Computed values

| Crystal | Symmetry | Case | Theory | Remark | Surface formation energy [J/m²] |
|---|---|---|---|---|---|
| NiSn6Bi | C2/m | (110) facet, 17.1 Å film | HSE06 hybrid DFT | doubtful: it includes the strain energy of another functional's geometry | 0.52 |